| crystal | case | functional | remark | N 1s chemical shift from the average binding energy in the bulk-like region of the GaN [eV] |
|---|---|---|---|---|
| Si3N4/GaN(1-100) stack | N atom (bonded to 3 Si at 1.76 to 1.78 Å; 5.5 Å into the amorphous Si3N4 from the interface) in a stack | r2SCAN ΔSCF on HSE06 geometries | atoms' shifts narrowly missed their lab check; one small model of the interface; includes this model's interface dipole | -0.39 |